wurtzite-type AlN with calcium substituted on 33.3% and tantalum on 16.7% of the cation sites, stress-free, one quasi-random Al24Ca16Ta8N48 cell, single domain by hybrid DFT (HSE06) (remark: not checked against measurements) => C11 188 GPa, C12 97 GPa, C13 91 GPa, C33 131 GPa, C44 69 GPa
B-doped wurtzite AlN with B on 16.7% of cation sites, (0001) film at -3% biaxial strain, one quasi-random Al40B8N48 cell, single domain by r²SCAN+rVV10 (remark: not checked against measurements; linear only in small strains) => C11 511 GPa, C12 198 GPa, C13 113 GPa, C33 416 GPa, C44 119 GPa
orthorhombic Pca2_1 ZrO2 with Y and Sc on 6.25% and 6.25% of the cation sites and compensating V_O on 3.12% of the O sites, stress-free, one quasi-random Zr28Y2Sc2O62 cell, single domain, axis 1 the long one and 3 along the polarization as counted from fluorite by DFT (LDA) (remark: not checked against measurements; a more distorted form of the stress-free polar phase is lower) => C11 332 GPa, C22 384 GPa, C33 390 GPa, C23 139 GPa, C13 130 GPa, C12 161 GPa
wurtzite GaN with Mg on 18.8% of the cation sites and compensating vacancies on 6.25% of the N sites, stress-free, one quasi-random Ga39Mg9N45 cell, single domain by DFT-PBEsol (remark: not checked against measurements) => C11 249 GPa, C12 104 GPa, C13 80 GPa, C33 279 GPa, C44 68 GPa
wurtzite-type GaN with zinc substituted on 12.5% and molybdenum on 4.17% of the cation sites, stress-free, one quasi-random Ga40Zn6Mo2N48 cell, single domain by r²SCAN+rVV10 (remark: not checked against measurements) => C11 329 GPa, C12 133 GPa, C13 99 GPa, C33 347 GPa, C44 84 GPa
polar orthorhombic (Pca21) Hf0.5Zr0.5O2 with Er on 18.8% of the cation sites and compensating vacancies on 4.69% of the O sites, stress-free, one quasi-random Hf13Zr13Er6O61 cell, single domain, axis 1 the long one and 3 along the polarization as counted from fluorite by DFT (r2SCAN) (remark: not checked against measurements; the polar phase is strongly distorted; a more distorted form of the stress-free polar phase is lower) => C11 336 GPa, C22 380 GPa, C33 370 GPa, C23 125 GPa, C13 102 GPa, C12 132 GPa
erbium-doped Hf0.5Zr0.5O2 in the polar Pca2_1 phase, Er on 12.5% of cation sites with compensating V_O on 3.12% of O sites, stress-free, one quasi-random Hf14Zr14Er4O62 cell, single domain, axis 1 the long one and 3 along the polarization as counted from fluorite by DFT-PBEsol (remark: not checked against measurements) => C11 324 GPa, C22 369 GPa, C33 373 GPa, C23 130 GPa, C13 115 GPa, C12 142 GPa
HfO2:(Y,Nb) in the polar Pca2₁ phase, on 6.25% and 6.25% of cation sites respectively, stress-free, one quasi-random Hf28Y2Nb2O64 cell, single domain, axis 1 the long one and 3 along the polarization as counted from fluorite by DFT (LDA) (remark: not checked against measurements) => C11 415 GPa, C22 408 GPa, C33 390 GPa, C23 138 GPa, C13 132 GPa, C12 168 GPa
yttrium-doped HfO2 in the polar Pca2_1 phase, Y on 6.25% of cation sites with compensating V_O on 1.56% of O sites, (001) film at +3% biaxial strain, one quasi-random Hf30Y2O63 cell, single domain, axis 1 the long one and 3 along the polarization as counted from fluorite by DFT-PBEsol (remark: not checked against measurements) => C11 119 GPa, C22 320 GPa, C33 314 GPa, C23 89 GPa, C13 31 GPa, C12 16 GPa
polar orthorhombic (Pca21) ZrO2 with B on 12.5% of the cation sites and compensating vacancies on 3.12% of the O sites, stress-free, one quasi-random Zr28B4O62 cell, single domain, axis 1 the long one and 3 along the polarization as counted from fluorite by r²SCAN+rVV10 (remark: not checked against measurements; the polar phase is strongly distorted) => C11 296 GPa, C22 299 GPa, C33 343 GPa, C23 100 GPa, C13 99 GPa, C12 99 GPa
Mg-doped wurtzite BeO with Mg on 25% of cation sites, stress-free, one quasi-random Be36Mg12O48 cell, single domain by DFT (r2SCAN) (remark: not checked against measurements) => C11 331 GPa, C12 126 GPa, C13 116 GPa, C33 312 GPa, C44 107 GPa
wurtzite ZnS with Mg on 8.33% of the cation sites, stress-free, one quasi-random Zn44Mg4S48 cell, single domain by r²SCAN+rVV10 (remark: not checked against measurements) => C11 125 GPa, C12 61 GPa, C13 48 GPa, C33 148 GPa, C44 28 GPa
orthorhombic Pca2_1 Hf0.5Zr0.5O2 with Al and Si on 12.5% and 6.25% of the cation sites and compensating V_O on 3.12% of the O sites, stress-free, one quasi-random Hf13Zr13Al4Si2O62 cell, single domain, axis 1 the long one and 3 along the polarization as counted from fluorite by DFT (LDA) (remark: not checked against measurements) => C11 303 GPa, C22 357 GPa, C33 374 GPa, C23 133 GPa, C13 117 GPa, C12 139 GPa
wurtzite Al0.67Sc0.33N in which Mg replaces 12.5% of the cations and 4.17% of the N sites are left vacant for charge compensation, stress-free, one quasi-random Al26Sc16Mg6N46 cell, single domain by DFT (LDA) (remark: not checked against measurements) => C11 260 GPa, C12 143 GPa, C13 124 GPa, C33 128 GPa, C44 97 GPa
polar orthorhombic (Pca21) Hf0.5Zr0.5O2 with Sr on 6.25% of the cation sites and compensating vacancies on 3.12% of the O sites, (001) film at 0% biaxial strain, one quasi-random Hf15Zr15Sr2O62 cell, single domain, axis 1 the long one and 3 along the polarization as counted from fluorite by r²SCAN+rVV10 (remark: not checked against measurements) => C11 355 GPa, C22 347 GPa, C33 353 GPa, C23 115 GPa, C13 112 GPa, C12 138 GPa
scandium-doped HfO2 in the polar Pca2_1 phase, Sc on 6.25% of cation sites with compensating V_O on 1.56% of O sites, (111) film at 0% biaxial strain, one quasi-random Hf30Sc2O63 cell, single domain, axis 1 the long one and 3 along the polarization as counted from fluorite by r²SCAN+rVV10 (remark: not checked against measurements) => C11 397 GPa, C22 405 GPa, C33 406 GPa, C23 134 GPa, C13 119 GPa, C12 156 GPa
La-doped wurtzite Al0.67Sc0.33N with La on 8.33% of cation sites, (0001) film at +2% biaxial strain, one quasi-random Al28Sc16La4N48 cell, single domain by DFT (r2SCAN) (remark: not checked against measurements) => C11 239 GPa, C12 123 GPa, C13 119 GPa, C33 180 GPa, C44 92 GPa
wurtzite AlN with Mg on 6.25% of the cation sites and Mo on 2.08% of the cation sites, stress-free, one quasi-random Al44Mg3MoN48 cell, single domain by r²SCAN+rVV10 (remark: not checked against measurements) => C11 382 GPa, C12 138 GPa, C13 108 GPa, C33 337 GPa, C44 115 GPa
gadolinium-doped HfO2 in the polar Pca2_1 phase, Gd on 6.25% of cation sites with compensating V_O on 1.56% of O sites, (001) film at 0% biaxial strain, one quasi-random Hf30Gd2O63 cell, single domain, axis 1 the long one and 3 along the polarization as counted from fluorite by DFT (LDA) (remark: not checked against measurements) => C11 403 GPa, C22 395 GPa, C33 386 GPa, C23 135 GPa, C13 133 GPa, C12 165 GPa
polar orthorhombic (Pca21) HfO2 with Nb on 12.5% of the cation sites and N on 6.25% of the anion sites, stress-free, one quasi-random Hf28Nb4O60N4 cell, single domain, axis 1 the long one and 3 along the polarization as counted from fluorite by hybrid DFT (HSE06) (remark: not checked against measurements) => C11 369 GPa, C22 426 GPa, C33 423 GPa, C23 137 GPa, C13 102 GPa, C12 136 GPa
B-doped wurtzite Al0.75Sc0.25N with B on 8.33% of cation sites, (0001) film at +3% biaxial strain, one quasi-random Al32Sc12B4N48 cell, single domain by DFT (LDA) (remark: not checked against measurements) => C11 271 GPa, C12 124 GPa, C13 120 GPa, C33 152 GPa, C44 117 GPa
Be-doped wurtzite Zn0.67Mg0.33O with Be on 16.7% of cation sites, stress-free, one quasi-random Zn24Mg16Be8O48 cell, single domain by DFT (LDA) (remark: not checked against measurements) => C11 230 GPa, C12 127 GPa, C13 116 GPa, C33 220 GPa, C44 51 GPa
neodymium-doped ZrO2 in the polar Pca2_1 phase, Nd on 6.25% of cation sites with compensating V_O on 1.56% of O sites, stress-free, one quasi-random Zr30Nd2O63 cell, single domain, axis 1 the long one and 3 along the polarization as counted from fluorite by DFT (r2SCAN) (remark: not checked against measurements) => C11 325 GPa, C22 360 GPa, C33 359 GPa, C23 120 GPa, C13 100 GPa, C12 127 GPa
wurtzite GaN with Li on 4.17% of the cation sites and Si on 8.33% of the cation sites, stress-free, one quasi-random Ga42Si4Li2N48 cell, single domain by r²SCAN+rVV10 (remark: not checked against measurements) => C11 355 GPa, C12 130 GPa, C13 96 GPa, C33 395 GPa, C44 97 GPa